* gaseous Ir(CH3O)(acac)2, acac: acetylacetonate: ωB97X-D3(BJ) electric dipole magnitude 3.73 D
* gaseous Fe(C10H16NO)(C5H5) (C10H16NO has SMILES CC([c-]1ccc(CO)c1)N(C)C), from the P212121 polymorph, 4 formula units per primitive cell: rev-vdW-DF2 magnitude of the molecular dipole 1.66 D, mean Fe–C bond distance 2.034 Å
* gaseous Si(OCH3)3(SCH3): ωB97X-D3(BJ) electric dipole magnitude 0.85 D
* gaseous Ti(CH3NCH2)(N(CH3)2)Cl2: ωB97X-D3(BJ) electric dipole magnitude 6.89 D
* gaseous GeH3OCH(CH3)2: ωB97X-D3(BJ) electric dipole magnitude 1.20 D
* gaseous Hg(C9H18NS2)2 (C9H18NS2 has SMILES CC(C)CN(CC(C)C)C(=S)[S-]), from the crystal with space group C2/c, 4 formula units per primitive cell: rev-vdW-DF2 magnitude of the molecular dipole 0.07 D, mean Hg–S bond distance 2.596 Å
* gaseous Co(OOH)Cl: ωB97X-D3(BJ) electric dipole magnitude 2.63 D
* gaseous MoO(CH3CH(CH3)O)Cl2: ωB97X-D3(BJ) electric dipole magnitude 4.42 D
* gaseous Ta(CH3O)4(HCOO): ωB97X-D3(BJ) electric dipole magnitude 0.78 D
* gaseous Er(bipy)(C8H4F3O3)3 (C8H4F3O3 has SMILES O=C(C=C([O-])C(F)(F)F)c1ccco1), from the crystal with space group P21/c, 4 formula units per primitive cell, an ordered model of a disordered crystal: rev-vdW-DF2 magnitude of the molecular dipole 16.20 D, mean Er–O bond distance 2.290 Å, mean Er–N bond distance 2.530 Å
* gaseous Lu(C5Me5)2(allyl), from the crystalline phase in I-4 with Z_prim = 4: rev-vdW-DF2 magnitude of the molecular dipole 1.49 D, mean Lu–C bond distance 2.584 Å
* gaseous Sn(CH3N(CH3)NH)Cl: ωB97X-D3(BJ) electric dipole magnitude 3.39 D